Calculated properties

Q: What does PBE0-D3(BJ)/SMD//B3LYP-D4 give for low-k OSG Si-O scission by HF₂⁻(aq) with NH₄⁺(aq) (cluster model Si(CH₃)₂(OH)-OSi(OH)₃) (3 extra explicit H2O, [preassociated etchant] = 1 M, associative mechanism) (remark: this method missed its lab check)?
A: The ΔG‡ at 25 °C (maximum rise in G from the reactants or any prior minimum) is 70.9 kJ/mol and the log10 of the Eyring rate constant per bond (s⁻¹) at 25 °C and 1 M preassociated etchant is 0.4.

Q: What does HSE06 on r2SCAN+rVV10 geometries give for the tetragonal (P42/nmc) phase of HfO₂ doped with Y on 6.25% of cation sites, with 1.56% of the O sites vacant for charge compensation (on a (001) polar-phase template at +2% epitaxial strain, in its own energetically favored orientation, one Hf₃₀Y₂O₆₃ quasirandom configuration) (remark: the same calculation in r2SCAN+rVV10 missed its lab check; the tetragonal cell is distorted, and is tetragonal only on average)?
A: The energy referenced to the polar Pca21 film is 8.3 meV per formula unit.

Task: estimate the HSE06 result for the magnesium–magnesium complex (MgB–MgB) in c-BN (charge -1, spin 1/2, about C2v symmetry, nucleus: N with 3 B at 1.51 to 1.53 Å and 1 Mg at 1.84 Å, 2.75 Å from the atom with the most spin, mean of 2 alike).
Answer: atomic p spin population ρp (PAW sphere) 0.071 electrons

Task: estimate the PBEsol ΔSCF on r2SCAN+rVV10 geometries result for a C atom (in C5HF6O2; bonded to O and 2 C, and to Ta of the surface; one of 2 alike) of reacted hexafluoroacetylacetone (enol) (split into C5HF6O2 (on Ta) and H (on Ta)) on bare θ-TaN(0001), ending in Ta (coverage 1.12 per nm²) (remark: not checked against measurements; the surface is metastable, as it has a lower form; other products may be lower).
Answer: core-level C 1s binding-energy shift (relative to C bonded to O and 2 C in gaseous Hhfac, a mean over 2 such atoms, after adding the adsorbate-free surface's work function) -3.78 eV